{"compound": "Ru(cymene)(chd) adsorbed on Ru(10-15) precovered with 5.9 O per nm²", "system": "1.69 nm² cell, chd: 1,3-cyclohexadiene, cymene: p-cymene", "method": "rev-vdW-DF2", "remark": "the layer rearranges into a higher form than its reference, and a lower one may exist; an adsorbed state may be short-lived; it may split as it lands; the search may have missed a lower arrangement of the layer", "shortest bond from adsorbate Ru to surface Ru [Å]": 2.42, "shortest bond from adsorbate C to surface Ru [Å]": 2.13, "longest C-C bond length within the adsorbate [Å]": 1.54, "longest Ru-C bond length within the adsorbate [Å]": 2.40}